Crystal  Symmetry  Case  Method  Remark  Defect formation enthalpy ΔH_f [eV]
AlInGa2P4  I-42m  neutral Al-on-Ga antisite, 32-atom cell, from the pure elements  PET-MAD-S 1.6 (machine-learned potential)  -  -0.45
Ti₂NbTa₂C₅  Cm  neutral niobium on the titanium site (site 1 of 2), 30 atoms per supercell, pure elements as reference  PBEsol  doubtful: it includes the strain energy of another functional's geometry  0.73
Ga₅AlAs₆  R3  neutral arsenic on the gallium site (site 3 of 3), 48 atoms per supercell, pure elements as reference  PBE+D3(BJ)  doubtful: it includes the strain energy of another functional's geometry  1.87
Ni3Sn-type Mg₃Cd  -  neutral missing cadmium atom, 24-site supercell, μ_Cd at the Cd-rich limit  r2SCAN+D3(BJ)  doubtful: it includes the strain energy of another functional's geometry  1.47
Ga₃AlN₄  Cmm2  neutral missing aluminum atom, (110) biaxial strain ε = +1%, 32-atom cell, relative to the pure elements  LDA  -  9.81
CuAu-I-type Ga₂AsSb  -  neutral lithium interstitial, (001) biaxial strain ε = +2.4%, 32-atom cell, relative to the pure elements  LDA  doubtful: it includes the strain energy of another functional's geometry  -0.54
Mg2GeSiO6  R3  neutral Mg-on-Ge antisite, 40-atom cell, from the pure elements  optB88-vdW  doubtful: it includes the strain energy of another functional's geometry  1.92
TiSnSe₄  P3̄m1  neutral missing selenium atom (next to 3 Ti), 24 atoms per supercell, pure elements as reference  PET-OMAD-S (machine-learned potential)  doubtful: it includes the strain energy of another functional's geometry  2.22
MgHg₂Zn₃S₆  Cm  neutral interstitial zinc, 24 atoms per supercell, pure elements as reference  PBE+D3  doubtful: it includes the strain energy of another functional's geometry  1.04
MgZnGe₂O₆  R3  neutral magnesium on the zinc site, 40 atoms per supercell, pure elements as reference  PBEsol  -  -2.89
ScCo₂  Fd3̄m  neutral missing scandium atom, 24-site supercell, μ_Co at the Co-rich limit  PET-OMat-S (machine-learned potential)  -  1.58
spinel magnesium gallate  Fd3̄m  neutral magnesium on the gallium site, 28 atoms per supercell, pure elements as reference  revPBE  doubtful: it includes the strain energy of another functional's geometry  0.55
CdZn₄S₄Se  Cm  neutral cadmium on the zinc site (site 3 of 4), 30 atoms per supercell, pure elements as reference  SCAN  doubtful: it includes the strain energy of another functional's geometry  0.20
GaAl₅P₆  P3m1  neutral missing aluminum atom (site 3 of 5), 36 atoms per supercell, pure elements as reference  PBEsol  -  5.07
VSnTe4  P2/m  neutral V vacancy, 24-atom cell, from the pure elements  rVV10  -  1.85
YPtCu₄  F4̄3m  neutral copper on the yttrium site, 24 atoms per supercell, pure elements as reference  LDA  -  3.06
ZrTiInN  P6̄m2  neutral indium on the titanium site, 32 atoms per supercell, pure elements as reference  PBEsol  doubtful: it includes the strain energy of another functional's geometry  3.50
Sb2Se2Te  R3m  neutral Sb interstitial, under +2% of biaxial strain in the (0001) plane, 35-atom cell, from the pure elements  LDA  doubtful: it includes the strain energy of another functional's geometry  1.90
CuRh₂S₄  I4₁/amd  neutral interstitial sulfur, 28 atoms per supercell, pure elements as reference  PBEsol  -  2.01
YNiAl  P6̄2m  neutral aluminum on the nickel site (9-fold site), 27 atoms per supercell, pure elements as reference  LDA  doubtful: it includes the strain energy of another functional's geometry  0.06
MgCdTe₂  P3m1  neutral missing cadmium atom, 36 atoms per supercell, pure elements as reference  PBEsol  doubtful  2.82
InGa₂Al₃N₆  P1  neutral missing nitrogen atom (site 1 of 6), 24 atoms per supercell, pure elements as reference  PET-OMat-S (machine-learned potential)  -  3.16
sylvanite (AuAgTe₄)  -  neutral missing silver atom, 24 atoms per supercell, pure elements as reference  PBE  -  0.70
Fe₉CoPt₂  P2/m  neutral missing iron atom (site 6 of 6), 24 atoms per supercell, pure elements as reference  PBEsol  -  1.88